Simulation summary

SevenNet-l3i5 (machine-learned potential) predicts that trigonal CoAgCu2Al6 (P3m1) (+1.6% uniaxial strain along [0001], other dimensions held) has an energy relative to the unstrained cell of 1.625 meV/atom and a uniaxial stress, positive in tension of 2.037 GPa.
LDA predicts that trigonal Hg2Cd2S3Se (P3m1) (-0.5% biaxial strain in the (11-20) plane) has an energy relative to the unstrained cell of 0.291 meV/atom and a mean in-plane stress, positive in tension of -0.373 GPa.
EAM (force field) predicts that Mg2AuCu3 (R-3m) (-0.75% biaxial strain in the (0001) plane) has an energy relative to the unstrained cell of 0.754 meV/atom and a mean in-plane stress, positive in tension of -1.017 GPa.
PET-OMat-S (machine-learned potential) predicts that rhombohedral Sb (R-3m) (+4.5% shear strain between [0001] and [1-100]) has an energy relative to the unstrained cell of 4.597 meV/atom and a shear stress of 1.002 GPa.
PET-OMAD-S (machine-learned potential) predicts that cotunnite-type plumbous fluoride (+3.6% biaxial strain in the (001) plane) has an energy relative to the unstrained cell of 8.997 meV/atom and a mean in-plane stress, positive in tension of 2.381 GPa.
rigid-ion Morse (force field) gives orthorhombic Li8SiGeO8 (Amm2) (+0.5% uniaxial strain along [010]) an energy relative to the unstrained cell of 0.089 meV/atom and a uniaxial stress, positive in tension of 0.605 GPa.
Stillinger-Weber (force field) predicts that zinc-blende CdS (F-43m) (-1% biaxial strain in the (110) plane) has an energy relative to the unstrained cell of 2.105 meV/atom and a mean in-plane stress, positive in tension of -1.372 GPa.
PBE gives rhombohedral AgBiSe2 (R-3m) (+0.8% biaxial strain in the (10-10) plane) an energy relative to the unstrained cell of 0.615 meV/atom and a mean in-plane stress, positive in tension of 0.608 GPa.
MACE-MPA-0 (machine-learned potential) predicts that orthorhombic Cs2MnTe2 (Ibam) (-1.5% uniaxial strain along [010]) has an energy relative to the unstrained cell of 0.623 meV/atom and a uniaxial stress, positive in tension of -0.300 GPa.
PET-MAD-S 1.6 (machine-learned potential) gives calcite-type magnesium carbonate (+3% biaxial strain in the (0001) plane) an energy relative to the unstrained cell of 14.10 meV/atom and a mean in-plane stress, positive in tension of 7.767 GPa.
MACE-MPA-0 (machine-learned potential) gives trigonal SrBa2F6 (P-3m1) (+2.25% shear strain between [0001] and [11-20]) an energy relative to the unstrained cell of 0.800 meV/atom and a shear stress of 0.582 GPa.
PET-OMat-S (machine-learned potential) predicts that tetragonal SrNbO3 (P4/mbm) (-0.8% uniaxial strain along [001]) has an energy relative to the unstrained cell of 0.753 meV/atom and a uniaxial stress, positive in tension of -2.174 GPa.